Calculations on Sn on Zn's site with added H near the interface of amorphous Al2O3 on ZnO(11-20) (located in ZnO, interface 1 at a distance of 2.3 Å) with r2SCAN (remark: one site in one model; shallow levels aren't counted) yield a stable charge state across the ZnO band gap of 3 e.